Simulation summary

With DFT (PBEsol), we obtain for NiTiGe [Pnma, no. 62] an E_form of -0.7 eV atom⁻¹.
Calculations on a Sb-for-Se substitution (Sb_Se) (next to 2 Hf and 1 Zr) in ZrHf2Se4Te2 [C2/m, no. 12] (doped with 8.33% antimony) with PBE+D3(BJ) yield a lattice constant a of 14.30 Å, a lattice parameter b of 3.766 Å, a c-axis lattice parameter of 9.006 Å, an avg. dopant–NN distance (3 neighbors) of 2.883 Å and a relative change in volume per atom of -0.474 %.
With PBE+rVV10L, we obtain for the (10-10) MoWN2 surface [P-3m1, no. 164] (9.8 Å thick film) (remark: doubtful: it includes the strain energy of another functional's geometry) a surface energy σ of 2.4 J/m2.
Calculations on the (100) surface of In2AlAs3 [I-4m2] (8.4 Å film) with DFT (PBEsol) yield an IP of 5.0 eV.
With PBE+D3(BJ), we obtain for the (11-20) surface of LiInTe2 [P3m1] (6.8 Å film) a calculated smallest direct gap of 1.344 eV. In experiments on bulk LiInTe2 (chalcopyrite, I-42d), the band gap is 1.46 eV.
With optB86b-vdW, we obtain for a sheet of indium monotelluride (InTe) [P-6m2, no. 187] (1 ML) an IP of 5.6 eV.
With DFT (LDA), we obtain for AlScN2 [C2/m, no. 12] a volume of 10 Å^3/atom.
With DFT (PBEsol), we obtain for a neutral H interstitial (H_i) in hexagonal cadmium telluride (36-site supercell) a greatest distance moved by any host atom of 0.606 Å.